Calculated properties

r2SCAN meta-GGA run on amorphous Hf₀.₉Sr₀.₁O₁.₉/4H-SiC stack (remark: a learned potential made the glass) finished: gate dielectric density = 8.56 g/cm^3, high-frequency dielectric constant of the insulator = 3.99
r2SCAN+rVV10 run on NiAl(110)/La₂O₂S(0001), lattice match 2 finished: shortest film–substrate distance = 1.86 angstrom, interface dipole Δ = 1.93 eV
HSE06 + spin-orbit coupling run on In₀.₁₈₇₅Al₀.₇₅Ga₀.₀₆₂₅As/In₀.₂₅Ga₀.₇₅As₀.₈₁₂₅P₀.₁₈₇₅ heterojunction, pseudomorphic on GaAs(001) finished: conduction-band offset (In₀.₂₅Ga₀.₇₅As₀.₈₁₂₅P₀.₁₈₇₅ minus In₀.₁₈₇₅Al₀.₇₅Ga₀.₀₆₂₅As) = -0.333 eV, valence-band offset (In₀.₁₈₇₅Al₀.₇₅Ga₀.₀₆₂₅As minus In₀.₂₅Ga₀.₇₅As₀.₈₁₂₅P₀.₁₈₇₅) = -0.341 eV, theoretical E_g(In₀.₁₈₇₅Al₀.₇₅Ga₀.₀₆₂₅As) = 1.84 eV, theoretical E_g(In₀.₂₅Ga₀.₇₅As₀.₈₁₂₅P₀.₁₈₇₅) = 1.17 eV
r2SCAN+rVV10 run on Si₂CN₄(100)/CaO(100) finished: work of separation W_sep = 1.61 J m-2, shortest film–substrate distance = 1.70 angstrom, interface dipole Δ = 3.59 eV
r2SCAN+rVV10 run on Cmcm YSi(001) on Fm-3m TiN(100) finished: work of separation W_sep = 1.13 J m-2, shortest film–substrate distance = 2.06 angstrom, work function of YSi minus that of TiN = 0.367 eV
r2SCAN+rVV10 run on c-BN(110)/Ge(111), lattice match 3 finished: work of separation W_sep = 0.843 J m-2, shortest film–substrate distance = 2.18 angstrom, interface dipole Δ = 0.406 eV
r2SCAN+rVV10 run on WC(101̄0)/Cu₂ZnSnSe₄(001), lattice match 3 (remark: this method failed a lab check: work of separation) finished: work of separation W_sep = 1.00 J m-2
r2SCAN+rVV10 run on Ba₂ZrS₄(110)/Cs₂Se₃(110) finished: work of separation W_sep = 0.369 J m-2, shortest film–substrate distance = 2.97 angstrom, interface dipole Δ = 0.953 eV
r2SCAN+rVV10 run on Ca₅P₃O₁₂F(101̄1)/TiO₂(101) (P4₂/mnm) finished: work of separation W_sep = 0.898 J m-2, shortest film–substrate distance = 1.97 angstrom, interface dipole Δ = -1.31 eV
r2SCAN+rVV10 run on 1L-PtSe₂ on a NbC(100) electrode finished: work per unit area to rigidly separate the interface = 1.01 J m-2, interlayer distance = 2.77 angstrom, work function Φ of the contact = 3.70 eV, vacuum level (VL) shift due to the added sheet = 0.936 eV
derived from HSE06 and from an estimate of the branch point (r2SCAN+rVV10) run on GeSeSn₄Te₄ [#160] finished: E_BP − E_CBM (shifted) = -0.856 eV
r2SCAN+rVV10 with HSE06 band edges run on IrF₃(101̄4) on top of cubic CdS(110) finished: valence-band offset (IrF₃ minus CdS) = 0.176 eV, conduction-band offset (IrF₃ minus CdS) = 1.30 eV
r2SCAN+rVV10 run on V₃B₄(001)/AlInP₂(100) [zincblende (110)] (remark: this method failed a lab check: work of separation) finished: work of separation W_sep = 3.14 J m-2
r2SCAN+rVV10 run on I41/amd YSi2(001) on Fm-3m ThSe(100) finished: work of separation W_sep = 1.38 J m-2, shortest film–substrate distance = 2.81 angstrom, work function of YSi₂ minus that of ThSe = 1.83 eV
r2SCAN+rVV10 run on Ag₂SeO₄(011)/InP(110) finished: work of separation W_sep = 1.14 J m-2, shortest film–substrate distance = 2.18 angstrom, interface dipole Δ = -0.00421 eV
r2SCAN meta-GGA run on Ba2CuO2Se [C2/m] finished: formation energy = -2.0 eV per atom